compound & system & functional & remark & result \\
\hline
bare Cu(100) & ordered monolayer of the carboxylic acid C13H26O2 (R-COOH → RCOO* + ½ H2, R = dodecyl), 3.94 molecules per nm², 1 per cell & rev-vdW-DF2 & - & number of gauche bonds in the tails 0 per cell; mean number of bonds to the surface 3 per molecule; mean bond length from the molecule's O to the surface's Cu 2.07 Å \\
the reaction Ni(tmeda)* → Ni* + tmeda* on Ni(111) & tmeda: tetramethylethylenediamine & optB88-vdW//rev-vdW-DF2 & the same calculation in rev-vdW-DF2 missed its lab check; DFT didn't follow the whole path & activation barrier from the adsorbed reactant 1.58 eV \\
oxygen ingress at the (111) face of aluminum & 2.0 O atoms per nm², from the lowest-energy adsorption site to the lowest-energy subsurface site at depth ≤ 2.15 Å & BEEF-vdW + harmonic transition-state theory on rescaled rev-vdW-DF2 geometries and vibrations & - & log10 of the rate constant in s⁻¹ (200 °C) -6.9; log10 of the rate constant in s⁻¹ (300 °C) -3.4; log10 of the rate constant in s⁻¹ (400 °C) -0.9 \\
rutile-phase TiO$_{2}$ containing 1 Al in place of Ti and 1 F in place of O per 8 formula units & most stable structure found, P1 symmetry, monodomain (110) film epitaxially constrained to SnO$_{2}$, axes referred to ideal rutile with a ≤ b, evaluated at fixed strain and 0 K & DFT-LDA & the same calculation in r2SCAN+rVV10 missed its lab check; the cell is polar, so this may be a frozen ferroelectric's response; r2SCAN+rVV10 missed a lab check of how strain shifts anatase's soft mode; undoped rutile TiO2 comes out much too soft & polarization induced by 1 MV/cm (normal to the film, in the softer sense) 3.33 μC/cm²; energy density stored at 1 MV/cm (normal to the film, in the softer sense) 1.69 J/cm³ \\
the bcc W(110) / 3.5 B atoms per nm² / bcc W(110) junction & listed from the bottom up, close-packed rows parallel & r²SCAN & an idealized interface & net Bader charge per area of the B -2.7 e/nm² \\
breaking of the Si-N bond by HF$_{2}$⁻(aq) in SiN_x modeled as the cluster Si(NH$_{2}$)$_{2}$F-NHSiH$_{3}$ & 1 M etchant, 6 more waters treated explicitly, associative channel & ωB97M-V/SMD//B3LYP-D4 & this method missed its lab check; in ωB97M-V/SMD it lies below a neighboring minimum, so is no barrier from that side & Gibbs energy of the second transition state relative to the separated reactants (2 H transfers, 25 °C) 10.6 kJ/mol \\
an isolated pair of neutral Cl and Ag atoms & lowest electronic state found, head-on collision, by centre-of-mass energy & scalar-relativistic MP2 & not checked against measurements & distance of closest approach (at 1000 eV) 0.567 Å; distance of closest approach (at 3000 eV) 0.3863 Å \\
HfI$_{4}$ + CH$_{3}$ → HfI$_{3}$ + CH$_{3}$I (abstraction, gas phase) & - & CCSD(T)//ωB97X-D3(BJ) & the same calculation in ωB97M-V missed its lab check on transition metals' reaction enthalpies; strong spin-orbit coupling is left out & reaction enthalpy at 298 K 121.9 kJ/mol \\